DFT-PBEsol gives Mg3MnO4 in Cmmm (remark: not the ground state) an enthalpy of formation of -2.36 eV per atom.

DFT-PBEsol predicts that In2Ga3As4Sb in R3m has an enthalpy of formation of -0.20 eV per atom.